Calculated properties

TiPt2S3Se3 (P3m1, no. 156)
functional: v2-sregTM
theoretical band gap: 0.26 eV

ordered Hf0.25Ti0.75O2 (Immm, no. 71), under uniaxial strain of +1.6% in the [100] direction
functional: r²SCAN
V/N: 11.0 Å3/atom

HBr (P63/mmc)
functional: DFT-LDA
energy difference ΔE with respect to the Cmc21 phase: 327.7 meV per atom

K2H2Te (C2/c)
functional: PBEsol+D3(BJ)
V/N: 24.5 Å3/atom

In3Al3As4P2 (Cm, no. 8)
functional: PET-OMAD-S (machine-learned potential)
θD from the mean sound velocity: 299.4 K

ZnAs2Te (R3m)
functional: HSE06+D3(BJ)
theoretical lowest direct band-gap energy E_dir: 1.285 eV
hole effective mass mh* harmonically averaged over directions: 0.247 mₑ

Cd3GeTe4 (Pm-3m, no. 221)
functional: rSCAN
E_form: -0.28 eV atom⁻¹

Ba3LaCu4 (P4/mmm)
functional: OFR2
electronic density of states near the Fermi level (within about 0.2 eV): 0.954 states/eV per atom

Ca2VO4 (I-42d), spins ferromagnetic
functional: GGA-PBEsol
reflectance R at λ = 589 nm: 12.06 %
n(589 nm): 2.060
extinction coefficient k at 589 nm: 0.083
n(193 nm): 2.031
extinction coefficient k at 193 nm: 1.059

Fe5Pb2Ge (I4/mmm)
functional: SevenNet-0 (machine-learned potential)
E_form: 0.41 eV atom⁻¹

Pt5Ag (P4/mmm, no. 123), +1.6% biaxial strain in (100), no Poisson relaxation
functional: WC
theoretical band gap: 0.00 eV

MgZrIn (P4/nmm, no. 129)
functional: PET-MAD-S 1.6 (machine-learned potential)
lowest Γ-point phonon frequency excluding acoustic modes (imaginary reported as negative): 50.71 cm^-1

NbNiSi (Pnma, no. 62)
functional: vdW-DF-cx
theoretical band gap: 0.00 eV

Co2Pt2Fe (Imm2)
functional: EAM (force field)
V/N: 12.6 Å3/atom

Mg2AgGaSeO3 (Cm, no. 8)
functional: evGW@r2SCAN
theoretical lowest direct band-gap energy E_dir: 2.950 eV

NaMnAsO4 (I-4, no. 82)
functional: HSEsol
magnetic moment: 0.71 μ_B/atom

C3H5AuFN (P21/m, no. 11)
functional: PBEsol+D3(BJ)
remark: doubtful
hole effective mass mh* harmonically averaged over directions: 2.540 mₑ

CuNiS2 (P63/mmc, no. 194)
functional: MACE-MPA-0 (machine-learned potential)
V/N: 16.7 Å3/atom

PtNi7 (P-6m2, no. 187), -2.4% biaxial strain parallel to (0001)
functional: GGA-PBEsol
electronic density of states near the Fermi level (within about 0.2 eV): 1.736 states/eV per atom
spin polarization ratio near the Fermi energy: -76.08 %
largest local magnetic moment (spin contribution): 0.722 μB
elastic strain energy: 18.93 meV per atom
avg. in-plane stress (+ = tension): -12.53 GPa

CaNb2S6 (C2/m), -3% uniaxial strain along [100]
functional: PET-OMat-S (machine-learned potential)
V/N: 24.8 Å3/atom

LaPdSb2 (P4/nmm, no. 129), lattice parameters set to UPdSb2 values
functional: HSE
electronic density of states near the Fermi level (within about 0.4 eV): 0.455 states/eV per atom

ordered In0.5Ga0.5Al2NAs2 (C2/m, no. 12)
functional: mBEEF
remark: doubtful: it includes the strain energy of another functional's geometry
E_form: -0.19 eV atom⁻¹

Mn2CoGe (F-43m, no. 216), at a pressure of 4 GPa
functional: GGA-PBEsol
electronic density of states near the Fermi level (within about 0.2 eV): 0.819 states/eV per atom
⟨vF⟩: 1.255 10⁵ m/s
spin polarization ratio near the Fermi energy: 97.63 %
largest local magnetic moment (spin contribution): 2.535 μB

PbSiGe2 (Amm2, no. 38), uniaxial ε_[100] = +1.6%, ε⊥ = 0
functional: r²SCAN
average nearest-neighbor distance: 2.500 Å
min. Si–1NN distance: 2.409 Å
maximum first-shell bond length around silicon: 2.703 Å